DFT results

r2SCAN+U, quasi-harmonic to first order run on rutile nickel difluoride finished: r2SCAN+U mean linear CTE at 300 K = 7.6 10⁻⁶/K, average linear CTE (300–1000 K, r2SCAN+U) = 9.3 10⁻⁶/K, Grüneisen γ (r²SCAN+U, 300 K) = 0.89, isochoric thermal pressure coefficient γV at 300 K from r2SCAN with a Hubbard U correction = 2.75 MPa/K [experiment: linear thermal expansion coefficient 7.2 10⁻⁶/K (rutile, in the basal plane, 298 K), Grüneisen parameter 0.88]